Mg₂HgO₃ (P4/nmm, No. 129)
functional: PET-OMat-S (machine-learned potential)
remark: doubtful: the cell is unstable against strain in DFT
elastic constant C11: 222.7 GPa
elastic constant C12: 65.59 GPa
elastic constant C13: 36.73 GPa
elastic constant C33: 50.90 GPa
elastic constant C44: -36.03 GPa

Pd₂AgAs (Fm-3m, No. 225)
functional: MACE-MPA-0 (machine-learned potential)
elastic constant C11: 134.0 GPa
elastic constant C12: 121.6 GPa
elastic constant C44: -1.91 GPa

CaCd₂Ag₂ (I4/mmm, No. 139)
functional: PET-OMat-S (machine-learned potential)
elastic constant C11: 37.40 GPa
elastic constant C12: 50.28 GPa
elastic constant C13: 47.42 GPa
elastic constant C33: 76.77 GPa
elastic constant C44: 15.90 GPa

LiYS₂ (R3m, No. 160)
functional: DFT (PBEsol)
remark: doubtful: the cell is unstable against strain in DFT
elastic constant C11: 111.0 GPa
elastic constant C12: 28.75 GPa
elastic constant C13: 13.96 GPa
elastic constant C33: 99.34 GPa
elastic constant C44: -21.53 GPa

Zn₄LaCd (P4/mmm, No. 123)
functional: PET-OMAD-S (machine-learned potential)
elastic constant C11: 57.39 GPa
elastic constant C12: 65.31 GPa
elastic constant C13: 57.96 GPa
elastic constant C33: 110.7 GPa
elastic constant C44: 38.94 GPa

Pb3HgS2Te2 (P3m1)
functional: DFT-LDA
elastic constant C11: 40.78 GPa
elastic constant C12: 40.62 GPa
elastic constant C13: 21.12 GPa
elastic constant C33: 33.69 GPa
elastic constant C44: 0.86 GPa

KTaF₆ (potassium hexafluorotantalate) (Fm-3m, No. 225)
functional: DFT-LDA
elastic constant C11: 71.17 GPa
elastic constant C12: 3.02 GPa
elastic constant C44: -0.27 GPa

SrNi4O8 (R-3m)
functional: DFT (PBEsol)
remark: doubtful: the cell is unstable against strain in DFT
elastic constant C11: 144.7 GPa
elastic constant C12: 158.4 GPa
elastic constant C13: 37.77 GPa
elastic constant C33: 117.8 GPa
elastic constant C44: 7.33 GPa